Calculated properties

1. hexagonal Eu2Zn2SiGe [P-6m2, no. 187], superlattice period 1 + 1: mBEEF magnetic moment per atom 2.34 μB/atom
2. HfCrCu6 [P4/mmm], 1 + 1 superlattice: vdW-DF-cx magnetic moment per atom 0.57 μB/atom
3. hexagonal NpAlGa [P6/mmm, no. 191], superlattice period 1 + 1: DFT-LDA magnetic moment per atom 1.08 μB/atom
4. trigonal ordered Hf0.5Ti0.5Cl3 [P-31m, no. 162]: HSE06+D3(BJ) (remark: doubtful) magnetic moment per atom 0.00 μB/atom
5. monoclinic NaLiTiCrSe4 [P2/m, no. 10], superlattice period 1 + 1: LAK magnetic moment per atom 0.50 μB/atom
6. Sc4Os3Ru3Co2 [R-3m], 1 + 1 superlattice: BEEF-vdW magnetic moment per atom 0.12 μB/atom
7. tetragonal Ti2Co4CuRh [P4/mmm, no. 123], superlattice period 2 + 2: DFT-LDA magnetic moment per atom 0.07 μB/atom
8. cubic TiFe4Zn [F-43m, no. 216]: DFT (PBEsol) (remark: doubtful) magnetic moment per atom 0.94 μB/atom
9. VSnO4 [P-421m], 2 + 2 superlattice: AM05 magnetic moment per atom 0.17 μB/atom
10. trigonal HfTiBr3Cl3 [P31m, no. 157], superlattice period 1 + 1: HSE06+D3(BJ) magnetic moment per atom 0.00 μB/atom
11. tetragonal TiCu2Al [P4/mmm, no. 123]: WC magnetic moment per atom 0.18 μB/atom
12. tetragonal Sc3Ru2Fe [P4/mmm, no. 123]: HSE06 hybrid DFT magnetic moment per atom 0.39 μB/atom
13. FeNi5 [Cmmm]: r2SCAN-L magnetic moment per atom 1.02 μB/atom
14. orthorhombic MgFePdPt [Pmmm, no. 47], superlattice period 1 + 1: TPSS magnetic moment per atom 0.90 μB/atom
15. MoIr2Co [Ama2]: DFT (PBEsol) magnetic moment per atom 0.00 μB/atom
16. orthorhombic Li2MnBr4 [Cmmm, no. 65]: WC magnetic moment per atom 0.71 μB/atom
17. Eu4As2O [I4/mmm]: HSE12s magnetic moment per atom 4.00 μB/atom
18. tetragonal Mn2Fe4SiGe [P4/mmm, no. 123], superlattice period 1 + 1: WC magnetic moment per atom 1.42 μB/atom
19. tetragonal Hf4MnFeIr2 [P4/nmm, no. 129], superlattice period 2 + 2: DFT (PBEsol) magnetic moment per atom 0.11 μB/atom
20. tetragonal AmOBr [P4/nmm, no. 129]: TM magnetic moment per atom 2.00 μB/atom
21. trigonal Ni4CuAu [P-3m1, no. 164], superlattice period 1 + 1: WC magnetic moment per atom 0.36 μB/atom
22. rhombohedral FeCoPt6 [R-3m, no. 166], superlattice period 2 + 2: rVV10 magnetic moment per atom 0.88 μB/atom
23. orthorhombic FeNiCo6Al4 [Pmmm, no. 47], superlattice period 2 + 2: r2SCAN meta-GGA magnetic moment per atom 0.67 μB/atom
24. orthorhombic CoNiFeCu [Pmm2, no. 25], superlattice period 1 + 1: LDA (VWN) magnetic moment per atom 1.14 μB/atom